Calculated properties

1. CdHgZn$_2$S$_4$ (P3m1, no. 156), -1% biaxial strain in the (10-10) plane: PBEsol lowest zone-centre optic mode frequency (negative when imaginary) 27.99 cm-1